Simulation summary

1. reaction GaBrI(g) + e⁻ → GaBr⁺(g) + I(g) + 2e⁻: ωB97M-V//ωB97X-D3(BJ) (remark: not checked against measurements) minimum energy thermochemically required for the reaction at 0 K 10.41 eV